{"compound": "orthorhombic MoPt₅(010) slab", "space_group": "Cmmm, #65", "system": "5.9 Å thick layer", "method": "GGA-PBEsol", "density of states within about 0.2 eV of the Fermi level [states/eV per atom]": 1.440}
{"compound": "orthorhombic LaYPd₂In₄", "space_group": "Amm2, #38", "method": "WC", "density of states within about 0.2 eV of the Fermi level [states/eV per atom]": 0.613}
{"compound": "tetragonal MnCoS₂", "space_group": "P4̄m2, #115", "method": "rev-vdW-DF2", "density of states within about 0.2 eV of the Fermi level [states/eV per atom]": 0.695, "mean Fermi velocity [10⁵ m/s]": 2.132}
{"compound": "YScAsTe", "space_group": "R3m", "system": "(11-20) surface, 8.0 Å film", "method": "r²SCAN", "density of states within about 0.2 eV of the Fermi level [states/eV per atom]": 0.445}
{"compound": "tetragonal Pt₂Ni(100) slab", "space_group": "I4/mmm, #139", "system": "5.4 Å thick layer", "method": "r²SCAN", "density of states within about 0.2 eV of the Fermi level [states/eV per atom]": 0.856, "spin polarisation near the Fermi level [%]": -25.52, "largest spin moment on one atom [μB]": 1.199}
{"compound": "monoclinic CaZn₃Ge₂(110) slab", "space_group": "C2/m, #12", "system": "7.8 Å thick layer", "method": "HSE", "density of states within about 0.2 eV of the Fermi level [states/eV per atom]": 0.187}
{"compound": "LaRhGe", "space_group": "I41md", "system": "(110) surface, 4.6 Å film", "method": "BEEF-vdW", "density of states within about 0.2 eV of the Fermi level [states/eV per atom]": 0.930}
{"compound": "K2AlF6", "space_group": "P-3m1", "system": "(11-20) surface, 11.2 Å film", "method": "SG4", "remark": "doubtful: a missing or small moment may come from starting with too little spin, or none", "density of states within about 0.2 eV of the Fermi level [states/eV per atom]": 1.392}
{"compound": "Ni3AuZn2", "space_group": "P4/mmm", "system": "(101) surface, 8.0 Å film", "method": "GGA-PBEsol", "density of states within about 0.2 eV of the Fermi level [states/eV per atom]": 0.683}
{"compound": "rhombohedral Sc₂GeS(101̄0) slab", "space_group": "R3̄m, #166", "system": "6.4 Å thick layer", "method": "GGA-PBEsol", "density of states within about 0.2 eV of the Fermi level [states/eV per atom]": 0.661}
{"compound": "tetragonal Ba₂SnBi₂", "space_group": "P4/mbm, #127", "method": "GGA-PBEsol", "remark": "doubtful", "density of states within about 0.2 eV of the Fermi level [states/eV per atom]": 0.515}
{"compound": "hexagonal YSc₂Al₆(101̄0) slab", "space_group": "P6/mmm, #191", "system": "20.1 Å thick layer", "method": "r2SCAN+SOC", "density of states within about 0.2 eV of the Fermi level [states/eV per atom]": 0.431}
{"compound": "monoclinic Mn₃Pd₇", "space_group": "C2/m, #12", "method": "HSE", "remark": "not the ground state", "density of states within about 0.2 eV of the Fermi level [states/eV per atom]": 0.304, "spin polarisation near the Fermi level [%]": -27.53, "largest spin moment on one atom [μB]": 4.430}
{"compound": "trigonal LaScNi₂Ga₂", "space_group": "P3̄m1, #164", "method": "GGA-PBEsol", "density of states within about 0.2 eV of the Fermi level [states/eV per atom]": 0.783, "shear modulus (Hill average) [GPa]": 19.13, "Young's modulus (Hill average) [GPa]": 53.78, "elastic constant C11 [GPa]": 170.9, "elastic constant C12 [GPa]": 98.09, "elastic constant C13 [GPa]": 57.84}
{"compound": "orthorhombic LaAuZn₂(001) slab", "space_group": "Cmcm, #63", "system": "13.5 Å thick layer", "method": "r²SCAN", "density of states within about 0.2 eV of the Fermi level [states/eV per atom]": 0.663}
{"compound": "monoclinic Hf₂PdSi₂(010) slab", "space_group": "C2/m, #12", "system": "7.8 Å thick layer", "method": "rev-vdW-DF2", "density of states within about 0.2 eV of the Fermi level [states/eV per atom]": 0.652}